Computed values

double perovskite Sr2InReO6 was studied in r2SCAN shifted to the HSE06 gap, where its RI at 589 nm (close to the ab-plane normal) equals 0.82, its refractive index n along [010] at λ = 589 nm equals 0.87 and its principal refractive index at 589 nm (9° from a) equals 1.42.

Within r2SCAN+U, BaV4F12 (I4/mmm) is found to have a Ba 5d PDOS at EF (states/eV/Ba atom) of 0.010, a V 3d PDOS at EF (states/eV/V atom) of 0.93 and a F 2p PDOS at EF (states/eV/F atom) of 0.030.

Sr3Rh7Si2 (R-3m) was studied in r²SCAN (remark: metallic, and in good metals electrons carry most of the heat), where its B/G ratio equals 2.38, its vl equals 4.78 km s⁻¹, its shear sound velocity equals 2.48 km s⁻¹, its Debye-averaged speed of sound equals 2.78 km s⁻¹, its Debye temperature equals 315 K and its minimal lattice thermal conductivity (k_min) equals 0.79 W/m·K.

Tl2HI2 (C2/m) was studied in r2SCAN+rVV10, where its E_f equals -0.51 eV per atom.

Within r²SCAN, CrPd2Si3 (Pmc21) is found to have a B0 of 177 GPa.

Within r²SCAN, In2Ga6Al (Cmmm) is found to have a ρλ figure of merit along the worst transport axis of 11.4 ×10⁻¹⁶ Ω m².

Within r²SCAN, Ho5Si3C (P63/mcm) is found to have an E_f of -0.74 eV per atom.

Within r2SCAN+rVV10, MgAl2Te4 (R-3m) is found to have a B/G ratio of 1.80, a vl of 3.36 km s⁻¹, a shear sound velocity of 1.89 km s⁻¹, a Debye-averaged speed of sound of 2.11 km s⁻¹, a Debye temperature of 200 K and a minimal lattice thermal conductivity (k_min) of 0.40 W/m·K.

YMg2In (P4/mmm) was studied in r²SCAN, where its nearest-neighbour Mg–Mg distance equals 3.19 angstrom and its minimum Y–In interatomic distance equals 3.19 angstrom.

Within r²SCAN, BiIr2O6 (P-31m) is found to have a per-atom electron population of the occupied Bi(6s) states of 1.8, a bismuth 6s band centre (filled states only, valence band top at zero) of -9.39 eV, a per-atom electron population of the occupied Bi(6p) states of 1.2, a bismuth 6p band centre (filled states only, valence band top at zero) of -5.22 eV, a per-atom electron population of the occupied Ir(5d) states of 6.6 and an iridium 5d band centre (filled states only, valence band top at zero) of -3.81 eV.

Er2Ni2Sn (P4/mbm) was studied in r²SCAN, where its shear modulus equals 39.9 GPa, its modulus of elasticity in tension equals 105 GPa, its Poisson ratio equals 0.32, its ρ_calc equals 9.98 g/cm3, its bulk modulus −V(∂P/∂V) equals 98.0 GPa and its universal anisotropy index (5G_V/GR + KV/KR − 6) equals 0.41.

Within r²SCAN, Mg3ZrCo8 (R3m) is found to have a ρλ figure of merit along the worst transport axis of 16.1 ×10⁻¹⁶ Ω m² and a transport spin polarization of 43 %.

Within r²SCAN, Li3Hg2Tl (P4/mmm) is found to have a Hg 5d PDOS at EF (states/eV/Hg atom) of 0.009, a Tl 6s PDOS at EF (states/eV/Tl atom) of 0.066 and a Tl 6p PDOS at EF (states/eV/Tl atom) of 0.55.

Within r²SCAN, Ga4SnS7 (Pc) is found to have a B0 of 34 GPa.

CoInZrS3 (Cmcm) was studied in r²SCAN, where its EFG Vzz (Co) equals 3.14 ×10²¹ V/m², its Co quadrupolar asymmetry parameter ηQ equals 0.18, its absolute value of the nuclear quadrupole coupling constant of cobalt equals 31.9 MHz, its frequency of the uppermost Co NQR line equals 6.81 MHz, its EFG Vzz (In) equals -1.86 ×10²¹ V/m² and its In quadrupolar asymmetry parameter ηQ equals 0.33.

Within r2SCAN with spin–orbit coupling, Ba2Sr5B4S13 (C2/c) is found to have a valence-band spin splitting of 0.00 meV, a spin-splitting parameter α of the valence band of 0.00 eV Å, a conduction band spin-splitting energy of 0.00 meV and a k-linear conduction-band spin-splitting coefficient of 0.00 eV Å.